Calculations on In6PN5 in P31m with GGA-PBEsol (remark: doubtful) yield a Hill-averaged shear modulus G_H of 45.99 GPa, a Young's modulus E in the Hill approximation of 122.2 GPa, a second-order elastic constant C11 of 183.1 GPa, a second-order elastic constant C12 of 94.48 GPa, a second-order elastic constant C13 of 77.18 GPa and a second-order elastic constant C33 of 204.8 GPa.
With optB88-vdW, we obtain for Ba3ZrTi2O9 in P4/mmm (+3% shear strain between [110] and [001]) a CBM effective mass of 0.65 m_0.
Calculations on ScAl3O6 in P-3m1 (-1% biaxial strain in the (0001) plane) with HSE06 yield a calculated direct band gap of 6.196 eV.
Calculations on La2CdS4 in Fd-3m with GGA-PBE yield a CBM effective mass of 0.25 m_0.